{"compound": "monoclinic Y2WO6", "method": "DFT-r2SCAN", "formation energy from the elements [eV atom⁻¹]": -3.32, "measured": "formation enthalpy -2929 kJ/mol"}
{"compound": "Sc3Ga5O12 (scandium gallium oxide)", "space_group": "Ia-3d", "method": "HSE06+D3", "calculated energy band gap [eV]": 5.58}
{"compound": "MnP-type RuAs", "system": "(011) surface", "method": "DFT-r2SCAN", "E_surf [J m-2]": 1.13}
{"compound": "Ba-Pd-Bi compound BaPdBi", "space_group": "P-6m2", "method": "DFT-r2SCAN", "cell volume per atom [Å^3/atom]": 31.8}
{"compound": "Ba3(BO3)P", "space_group": "P6_3/mmc", "method": "DFT-HSE06", "calculated minimum direct energy gap [eV]": 2.50}
{"compound": "Ti-Os-Al compound Ti4Os5Al", "space_group": "P4/mmm", "method": "DFT-r2SCAN", "calculated energy band gap [eV]": 0.00}
{"compound": "cubic SrTiO3", "space_group": "Pm-3m", "method": "r²SCAN+U", "B0 [GPa]": 189, "measured": "bulk modulus 176 GPa"}
{"compound": "ZnBeTe2", "space_group": "P-4m2", "method": "HSE06+D3", "calculated minimum direct energy gap [eV]": 2.71, "bandgap calculated with spin–orbit coupling (SOC) [eV]": 2.05, "volumetric mass density [g/cm³]": 5.64, "energy above the lowest-energy combination of other phases [meV/atom]": 25}